Computed values

r2SCAN+rVV10 run on ordered GeTe0.5Se0.5 (Pm, No. 6) finished: lowest antisite pair formation energy = 0.94 eV
r²SCAN run on PbBi3O7 (011) surface (C2221, No. 20) finished: E_surf = 0.34 J/m^2
r²SCAN run on RbZn4P3 (P4/mmm, No. 123) (remark: another defect is cheaper) finished: lowest antisite pair formation energy = 3.37 eV
r²SCAN run on CdGa2SnN4 (102) surface (I-42m, No. 121) finished: ionisation energy = 5.28 eV